dielectric-dependent PBE0 predicts that the amorphous La0.8Hf0.2O1.37N0.15/Si interface (remark: a learned potential made the glass; this method failed its lab check) has a calculated band gap of the dielectric of 4.081 eV. r2SCAN+rVV10 with HSE06 band edges predicts that a LaScO3(100)/tetragonal BaTiO3(110) junction has a ΔEv (LaScO3 relative to BaTiO3) of -0.20 eV and a ΔEc (LaScO3 relative to BaTiO3) of 2.36 eV. r²SCAN predicts that RuB2/3C-SiC(001) has an interface energy of 2.40 J m-2. r2SCAN with HSE06 band edges gives YNi/AlGaN2(000-1) (remark: this method failed its lab check) an n-type SBH of 1.03 eV and a p-type SBH of 3.16 eV. r²SCAN gives PdTe/Ge(001) an interface energy of 0.57 J m-2. r2SCAN+rVV10 predicts that I4/mmm Rb2HgO2(001) on F-43m ScNiBi(100) has a work per unit area to separate the interface into two free surfaces of 0.51 J m-2, a shortest interatomic distance across the interface of 1.84 Å and an interface dipole potential step ΔV of -2.25 eV. r2SCAN+rVV10 with HSE06 band edges gives Al(001) on C(111) (diamond structure) an n-type SBH of 4.00 eV. r2SCAN+rVV10 gives 1L-CdPSe3/1L-WTe2 an interlayer binding energy per unit area of 14.89 meV/Å^2, an interlayer distance of 3.75 Å and a potential step due to the interface dipole of 0.005 eV.